{"compound": "Zn2CdMg2Se5", "space_group": "I-4m2, No. 119", "system": "uniaxially strained by +3.6% along [100]", "method": "HSE06 hybrid DFT", "computed lowest direct band-gap energy E_dir [eV]": 2.450, "E(ε) − E(0) [meV/atom]": 5.556, "uniaxial stress (tension positive) [GPa]": 2.003}
{"compound": "Cd4Al2Sr3", "space_group": "C2/m, No. 12", "system": "keeping the Sr3Al2Sn4 lattice", "method": "GGA-PBEsol", "nearest-neighbor distance averaged over all atoms [angstrom]": 2.952, "mean Cd-site bond distance (CN = 3) [angstrom]": 2.824}
{"compound": "Ga2TeSe", "space_group": "P-6m2", "method": "BLYP+D3(BJ)", "remark": "doubtful: it relaxed to a cell whose proportions differ from the given one's by over 8%; without LO-TO splitting", "highest-frequency Γ mode without LO–TO splitting [cm-1]": 307}
{"compound": "RuMn4Ge", "space_group": "Cmmm, No. 65", "method": "HSE06 hybrid DFT", "remark": "doubtful", "cell volume per atom [Å³/atom]": 15.8}
{"compound": "Os2LaGe2", "space_group": "I4/mmm, No. 139", "method": "GGA-PBEsol", "bulk modulus B [GPa]": 146}
{"compound": "H3GaNF3", "space_group": "Aem2, No. 39", "method": "WC", "remark": "doubtful", "hole conductivity effective mass (directional harmonic mean) [mₑ]": 4.164}
{"compound": "FeRh2Ge", "space_group": "I4/mmm", "system": "spins parallel", "method": "MGGAC", "density of states within about 0.4 eV of the Fermi energy [states/eV per atom]": 0.399, "DOS spin polarization near EF [%]": -33.73, "maximum local spin moment [μB]": 3.326}
{"compound": "Pt3Rh3Al2", "space_group": "Pmmm", "method": "HSE06 hybrid DFT", "computed electronic band gap [eV]": 0.00}